Task: estimate the DFT-PBEsol result for H on O's site in a stack of monoclinic HfO2(010) between TiN(001) electrodes (N = 9.4×10¹³ cm⁻², 1.8 Å from the electrode's outermost plane at interface 1, site with 3 Hf and 1 Ti bonds) (remark: one site in one model; not checked against measurements).
Answer: formation energy at the electrode's Fermi level (against H2 molecules and O2 molecules) 4.81 eV